formula & space group & case & theory & remark & substitution energy [eV] \\
\hline
δ-FeAl$_3$Si$_2$ & Pbcn & Ni incorporated on the Fe sublattice, 1 in 4 & LDA & doubtful & 0.68 \\
Ge$_6$Si$_3$C & Cm & Sn incorporated on the Ge sublattice (site 3 of 6), 1 in 18 & HSE06 & - & 0.72 \\
Zr$_6$IrSn$_2$ & P-62m & Pb incorporated on the Sn sublattice, 1 in 6 & HSE06 & - & 0.70 \\
L12 TaCo$_3$ & Pm-3m & Hf incorporated on the Co sublattice, 1 in 24 & PBEsol & - & 1.35 \\